Computed values

Calculations on orthorhombic Ag₅ZnAl₂ (Pbam) with r²SCAN yield a reflectance (450 nm) of 69 %, a reflectance (550 nm) of 70 %, a reflectance (633 nm) of 71 % and a reflectance (650 nm) of 70 %.
With r²SCAN, we obtain for monoclinic Ag₂ZnGa₃ (C2/m) a volume of 16.7 Å³/atom.